Computed values

crystal  symmetry  case  functional  cell volume per atom [Å^3/atom]
spinel ZnIn2O4  Fd-3m  +0.5% biaxial strain in the (001) plane  MACE-MPA-0 (machine-learned potential)  13.3